1. a-Al2O3/a-SiO2 interface with a nearby oxygen vacancy, d = 0.6 Å from interface 1 into a-Al2O3, first shell 1 Al / 1 Si: TASK (remark: one site in one model; a lower structure may be missing; the same calculation in HSE06 missed its lab check) effective correlation energy U_eff at charge state +1 -0.89 eV
2. interstitial H near the Al2O3/Al0.25Ga0.75N(0001) interface, a-Al2O3 on Ga-face Al0.25Ga0.75N(0001), interface 1, 2.4 Å into the a-Al2O3, 1 O neighbours for q = +1, 3 Al for q = -1: HISS (remark: one site in one model; its depth differs with its charge; the same calculation in HSE06 missed its lab check) effective correlation energy U_eff at charge state 0 -3.61 eV